First-principles data

[HSE06+D3(BJ)] SbSBr in Pnma, neutral S-on-Sb antisite, 24-atom cell (remark: doubtful): calculated widest band gap in the vicinity of the Fermi level = 0.813 eV; vs measured: undoped SbSBr (Pnma): band gap = 2.2 eV (single crystal, photoconductivity spectrum)
[DFT-PBEsol] NiCuAl2 in Fm-3m, (110) slab, 10.3 Å slab: specific surface energy = 1.49 J/m^2